DFT results

Calculations on Br2 Cl4 K2 Pd1 [I4/mmm] with r2SCAN+rVV10 yield an electron effective mass m* of 0.55 mₑ. With r2SCAN+rVV10, we obtain for Ca5 Ge1 Sb2 [Pnma] an electron effective mass m* of 0.81 mₑ.